Calculated properties

| compound | symmetry | system | method | remark | me* [m_e] |
|---|---|---|---|---|---|
| SnHf3O8 | P3m1, #156 | +0.5% biaxial strain parallel to (0001) | LDA | - | 1.08 |
| Ga5AlP6 | P3m1, #156 | under uniaxial strain of -0.5% in the [1-100] direction | PBE | doubtful | 0.17 |
| gallium(III) chloride | - | two-dimensional (2D) nanosheet | PBE | doubtful | 2.40 |
| barium ditelluride | I4/mcm, #140 | ε_biax = +2% in the (001) plane, all other strains zero | r2SCAN | - | 0.38 |
| hafnium germanate | Cmmm, #65 | - | SCAN | - | 0.36 |
| AuSbSSe | R3m, #160 | at 1 gigapascals | PBE+D3 | - | 0.24 |
| HfSnGeSi3N8 | Pm | - | LAK | - | 0.39 |
| As2SeS2 | - | two-dimensional (2D) nanosheet, +2% equibiaxial in-plane strain | PBE | - | 1.19 |